a 4-atom In nanocluster on β-Si$_3$N$_4$(10$\bar{1}$0) whose surface holds 4.5 NH$_2$ and 4.5 NH per nm² (most favorable stacked or standing-up configuration) was studied in r2SCAN+rVV10 (remark: may include a change of the surface itself), where its shortest In-In bond length in the cluster equals 2.79 angstrom, its distance to the nearest surface N atom equals 2.26 angstrom, its Q$_{Bader}$ of the cluster equals 0.03 e, its net Hirshfeld spin moment of the cluster equals 0.0 μ_B and its cluster adhesion energy referenced to the unrelaxed gas-phase cluster in its supported shape (positive means bound) equals 1.55 eV.
Within r2SCAN+rVV10, the clean InP(110) surface with an adsorbed In_5 cluster (lowest-energy flat-lying configuration) (remark: the flat form isn't level) is found to have a shortest In-In bond length in the cluster of 2.86 angstrom, a distance to the nearest surface P atom of 2.68 angstrom, a Q$_{Bader}$ of the cluster of 1.29 e, a net Hirshfeld spin moment of the cluster of 0.5 μ_B and a cluster adhesion energy referenced to the unrelaxed gas-phase cluster in its supported shape (positive means bound) of 6.52 eV.